{"formula": "hexagonal AlZr2", "sg": "P6_3/mmc", "case": "on the lattice of Ti2Al", "xc": "r²SCAN", "lowest zone-centre optic mode frequency (negative when imaginary) [cm^-1]": 120.4}
{"formula": "Ca2Rh3As", "sg": "R-3m", "xc": "r²SCAN", "electron-phonon resistivity at 300 K [uOhm cm]": 31.2}
{"formula": "monoclinic Sc4AsSb2Bi", "sg": "P2/m", "xc": "LDA", "remark": "doubtful: it includes the strain energy of another functional's geometry", "ΔEf [eV per atom]": -1.01}
{"formula": "InCuHgSiS4", "sg": "I-4", "case": "on the lattice of AgCuHgSiS4", "xc": "HISS", "remark": "doubtful", "calculated band gap [eV]": 0.55}
{"formula": "α-Pt2Si", "case": "+2.4% biaxial strain in the (100) plane, other dimensions held", "xc": "r²SCAN", "calculated band gap [eV]": 0.00}
{"formula": "orthorhombic Cd2HgS2Se", "sg": "Imm2", "xc": "MS-PBEl", "atomic volume [A^3/atom]": 27.3}
{"formula": "trigonal PdLiNaF6", "sg": "P312", "xc": "PBEsol", "bulk modulus K [GPa]": 32}
{"formula": "trigonal Mo2SSe2Te", "sg": "P3m1", "xc": "rVV10", "atomic volume [A^3/atom]": 21.5}